First-principles data

We ran r²SCAN on Cs2RbAgF4 (Immm) and found that its mean interatomic distance between rubidium and its 6 nearest neighbouring atoms is 3.027 Å.

We ran r²SCAN on Rb2CaSnO4 (P2/m) and found that its mean interatomic distance between rubidium and its 6 nearest neighbouring atoms is 2.871 Å.

We ran r²SCAN on KRb2Sc3Te6 (Cm) and found that its mean interatomic distance between rubidium and its 6 nearest neighbouring atoms is 3.604 Å and its mean interatomic distance between potassium and its 6 nearest neighbouring atoms is 3.585 Å.